Calculated properties

At the r²SCAN+rVV10 level, Sr5In2Bi6 (Pbam) shows a Wulff shape elongation of 1.1, a Wulff shape flatness of 1.299, a relative area of the most exposed facet family in the Wulff construction of 35 %, an average surface energy of the equilibrium crystal shape of 0.60 J m⁻², a ΔEf (5 nm particle) of -0.687 eV per atom and a particle sphericity from the Wulff construction of 0.93. According to r²SCAN+rVV10, triclinic F3GeTl (P1, triclinic) has a mean atomic volume of 19.3 Å3/atom. According to r2SCAN meta-GGA, orthorhombic AlCoSc (Amm2, orthorhombic) (remark: the magnetic order is undecided) has a maximum local magnetic moment of 1.70 μ_B, a magnetization of 0.25 T, an absolute value of the spin polarization at EF of 8 % and an energy of the lowest non-ferromagnetic order relative to the ferromagnetic state of 0.0 meV per magnetic atom. According to r2SCAN meta-GGA, Sr4RhO6 (R-3c) has a mean atomic volume of 14.7 Å3/atom. According to the study of a defect in DD-RSH-CAM (with r²SCAN's lattice and size correction), interstitial Na in low cristobalite (silicon(IV) oxide) has a depth of the defect donor level below the conduction band edge (DD-RSH-CAM functional) of 1.06 eV and a min(ET − EV, EC − ET) for the deepest defect level in DD-RSH-CAM of 1.06 eV. At the r²SCAN+rVV10 level, triclinic As7In32P24Tc (P1, triclinic) shows a ΔEf of -0.28 eV per atom. According to RPBE, the (0001) surface of AlB2 (P6/mmm) (remark: on (0001), next to Al) has a RPBE dissociative adsorption energy of H2 (adjacent fragments) of -1.03 eV. At the r²SCAN+U level, Cu32Cd15ZnO64 (I-4) shows a net magnetic moment μ of 0.00 Bohr magnetons per atom. According to r2SCAN meta-GGA, a neutral S vacancy in CuPdS2 (Pmna) (S-rich) has a defect formation energy of 2.28 eV. According to r2SCAN meta-GGA, monoclinic CaF4Mg (C2/c, monoclinic) has an electronic contribution to the dielectric constant from r2SCAN of 2.08. According to r²SCAN+rVV10, the (111) surface of TiZnAl2 (P4/mmm) has a vacuum work function of 4.62 eV. At the HSE06 hybrid DFT level, orthorhombic AsBiS3 (Pnma, orthorhombic) shows a calculated bandgap energy of 1.18 eV. At the DD-r²SCANH with spin-orbit coupling level, monoclinic Na2Se3Th (C2/m, monoclinic) shows a calculated bandgap energy of 3.79 eV. At the r2SCAN meta-GGA level, orthorhombic CoErSi (Pnma, orthorhombic) (remark: 4f moments left out) shows a net magnetic moment μ of 0.00 Bohr magnetons per atom. At the r²SCAN with the RPA's correction level, PtGa (P63/mmc) shows a RPA-corrected mean E_vac for a set of vacancies of 1.66 eV. At the r2SCAN meta-GGA level, the (01-11) surface of MgPt2Ga2 (P-3m1) shows a vacuum work function of 4.14 eV. According to r2SCAN meta-GGA, a (111)-oriented triclinic Ag16Cu8O32P7Ru surface (P1, triclinic) (remark: perhaps lowered by a distortion) has a γ_surf of 0.52 J m⁻². At the r2SCAN meta-GGA level, tetragonal AlFe7 (I4/mmm, tetragonal) shows a mean atomic volume of 11.9 Å3/atom. At the r2SCAN meta-GGA level, a (100)-oriented cubic ReSeTe surface (F-43m, cubic) shows a vacuum work function of 4.66 eV. At the r²SCAN+rVV10 level, the (010) surface of Sc3As2Se (Immm) shows a vacuum work function of 3.44 eV. At the r2SCAN meta-GGA level, monoclinic gallium sesquioxide shows a crystal density of 5.93 g/cm^3, a formation energy ΔEcp relative to the most competing phases of -335 meV/atom and an energy of cohesion of 4.93 eV per atom. Measurements on it find a density of 5.88 g/cm³ (β, X-ray density) and a cohesive energy of 4.9031 eV per atom (β, monoclinic, 0 K). According to HSE06, as a correction to r²SCAN, a (010)-oriented orthorhombic zinc germanium dinitride surface (Pna21, orthorhombic) has an ionization energy I from DFT-HSE06 of 6.80 eV and an electron affinity (EA) from the HSE06 hybrid functional of 3.55 eV. At the r2SCAN meta-GGA level, cubic AuCu4Tb (F-43m, cubic) shows a ΔEf of -0.36 eV per atom. According to r2SCAN meta-GGA, orthorhombic Bi2O5Ti (Cmc21, orthorhombic) (remark: with most of the surface rearranged) has a Wulff shape flatness of 1.09 and an average surface energy of the equilibrium crystal shape of 0.73 J m⁻². At the HSE06 hybrid DFT level, Ni7SnGe12O32 (Cm) (carriers: holes) (remark: without spin-orbit coupling) shows a hole mass mh along the lowest-mass direction with the HSE06 hybrid functional of 4.01 m_0, a largest principal hole effective mass (HSE06) of 9.24 m_0, an assured m*_DOS,h (HSE06) of 2.71 m_0, a hole Fermi surface complexity factor (HSE06) of 0.5, an assured HSE06 complexity factor for holes of 0.5 and a HSE06 minimum direct VB1–VB2 splitting near the VBM of 2.32 eV. According to the study of adsorption in HSE06+D4 (starting from r²SCAN's structures), a (10-11)-oriented trigonal HfNZr surface (P3m1, trigonal) (remark: on one of two sides that nearly tie) has an energy change on hydrogen adsorption using the HSE06 hybrid functional with Grimme's D4 dispersion of -1.61 eV. According to r2SCAN meta-GGA, a (221)-oriented A15 AsV3 surface (Pm-3n, cubic) has a vacuum work function of 3.96 eV. At the r2SCAN meta-GGA level, a dilute solid solution of iridium in cubic Hf6N8Sc (Fm-3m, cubic) shows an iridium heat of solution of 1.88 eV, an E_sol(Ir) at the solubility limit of 2.22 eV and an Ir solute misfit volume ΔV of -2.6 Å3. According to a search for hops corrected in HSE06 (with a learned potential, which alone relaxed some or all structures), SrSiN2 (P21/c) (ion: Li, by: interstitial, directions: 1) has an Em (Li_i, lowest-barrier path, HSE06) of 0.333 eV. At the r2SCAN meta-GGA level, orthorhombic CoGeSc (Pnma, orthorhombic) shows an RMS Fermi velocity vF,rms of 2.08 10⁵ m/s, an a-axis plasma frequency of 1.39 eV, a plasma frequency for light polarized along b of 1.55 eV and a ħω_p,c of 1.46 eV. At the r2SCAN meta-GGA level, interstitial H in MnP-type iridium monosilicide shows a binding energy of an extra hydrogen atom to the host lattice of -0.59 eV, a V(host + one H atom) − V(host) of 4.5 Å3 and a net spin moment change of the simulation cell after inserting one hydrogen atom of 0.00 μ_B. At the r²SCAN+rVV10 level, orthorhombic OsScW (Imma, orthorhombic) shows a net magnetic moment μ of 0.00 Bohr magnetons per atom.